r2SCAN on HSE06 geometries gives F in an interstitial position neighboring antisite Si on the C sublattice in 4H-silicon carbide (4H polytype, charge 0, spin 1/2, on the hexagonal site of C, about Cs symmetry, nucleus: C with 4 Si at 1.86 to 1.90 Å, 3.17 Å from the atom with the most spin) (remark: this charge is never the stable one) a spin density integrated over the atom's Voronoi cell of 0.060 electrons.
DD-PBE0 on HSE06 geometries gives a W substitutional on Hf in polar orthorhombic hafnium oxide in Pca2₁, no. 29 (charge -3, spin 1/2, about C1 symmetry, nucleus: W with 5 O at 2.03 to 2.32 Å and 1 Hf at 2.92 Å, part of the defect and with the most spin) (remark: the electron may be partly the host's own) a spin density integrated over the atom's Voronoi cell of 0.832 electrons.
r2SCAN on HSE06 geometries gives a substitutional Sb atom neighboring a substitutional Pt atom in silicon-I (charge 0, spin 1/2, about Cs symmetry, nucleus: Si with 4 Si at 2.35 to 2.37 Å, 3.85 Å from the atom with the most spin, mean of 2 alike) a spin density integrated over the atom's Voronoi cell of 0.043 electrons.
r2SCAN on HSE06 geometries gives a vacant O site neighboring a La substitutional on Hf in HfZrO₄ (HZO) in Pc, no. 7 (polar orthorhombic phase, Hf and Zr in alternate (001) planes, charge -2, spin 1/2, on the O site with 2 Hf and 1 Zr at a mean 2.11 Å, about C1 symmetry, nucleus: Zr with 7 O at 2.04 to 2.33 Å, 6.19 Å from the atom with the most spin) a spin density integrated over the atom's Voronoi cell of 0.096 electrons.
PBEsol on HSE06 geometries predicts that an Y substitutional on Zr neighboring a Hf substitutional on Zr in monoclinic zirconia (charge +1, spin 1, about C1 symmetry, nucleus: Zr with 7 O at 2.09 to 2.18 Å, 2.18 Å from the atom with the most spin) has a spin density integrated over the atom's Voronoi cell of -0.023 electrons.